Calculated properties

DFT-PBEsol gives the band of the antisymmetric C-H stretch of CH3 bonded to Si (2 modes per cell) at the reacting site before the step SiH2CH3* → SiH* + CH4(g) (at two bonded surface atoms (Si-SiH2CH3 and Si-H)) on Si(110) slab with H atoms on the remaining surface sites (1.3 nm² cell) (remark: not checked against measurements; rough, from few k-points) an infrared intensity (per cell, summed over both in-plane directions) of 3.0 km/mol.

DFT-PBEsol gives the band of the N-C stretch of CH2 bonded to C and N (mixed with the N-C stretch of CH3 bonded to N; rock of CH3 bonded to C; 2 modes per cell) at the reacting site after the step N-H* + Hf(NEtMe)4 → N-Hf(NEtMe)3* + HNEtMe on β-Si3N4(0001) with NH2 and NH coverages of 6.0 and 6.0 nm⁻² (1.5 nm² cell) (remark: not checked against measurements; the product may have lower forms) an infrared intensity (per cell, field normal to the surface) of 11 km/mol.

DFT-PBEsol predicts that the band of the Si-I stretch of I bonded to Si (mixed with the skeletal bend at SiH2 bonded to I and O; one mode per cell) at the reacting site before the step O-SiH2I* + H2O → O-SiH2(OH)* + HI (earlier: SiH2I2 binds at O-H and loses I as HI) on low-cristobalite SiO2(101) (single-silanol coverage: 4.9 nm⁻²) (1.6 nm² cell) (remark: not checked against measurements; less sure, as it couples to atoms that were held) has an infrared intensity (per cell, field normal to the surface) of 4.6 km/mol.

DFT-PBEsol predicts that the band of the antisymmetric Si-C stretch of CH3 bonded to Si (mixed with the rock of CH3 bonded to Si; one mode per cell) at the reacting site after the step SiMe3(NMe2) → SiMe3* + NMe2* on bare AlN(10-10) (0.9 nm² cell) (remark: not checked against measurements; the product may have lower forms; rough, from few k-points) has an infrared intensity (per cell, summed over both in-plane directions) of 37 km/mol.